Formula; Symmetry; Theory; Result
K2Ba3Hf2O5ClF5; P4/nmm; r2SCAN+rVV10; "smallest separation ΔE_min to the next band for near-edge hole states 0.00 eV; minimum eigenvalue of the hole effective-mass tensor 1.16 m0; splitting between the spin-up and spin-down valence band maxima 0.00 eV; energy separation to the next band at the valence band maximum 0.00 eV"
LaBiAl2O6; Cmc21; DFT-r2SCAN; "smallest separation ΔE_min to the next band for near-edge hole states 0.16 eV; minimum eigenvalue of the hole effective-mass tensor 1.18 m0; largest principal effective mass of holes 19.02 m0; energy separation to the next band at the valence band maximum 0.25 eV"